First-principles data

DFT-r2SCAN gives the (100) surface of HfGa in Pbcm a surface energy per unit area of 1.92 J m-2.

r²SCAN+rVV10 gives CdAlSbTe in R3m a volume of 31.6 Å³ per atom.